Simulation summary

a-In-Zn-O (cation ratio In:Zn = 2:1), In atom (bonded to 6 O; 3.93 Å from the defect) at interstitial H (charge -1; as H on metal; nearest metals In at 1.8 Å, In at 2.1 Å, In at 2.4 Å, Zn at 3.0 Å and Zn at 3.1 Å) by LAK on r²SCAN geometries (remark: such values missed their lab check, which had only other elements; a learned potential made the glass; usually not the lowest form at this charge) -> quadrupole coupling C_Q of ¹¹⁵In 104 MHz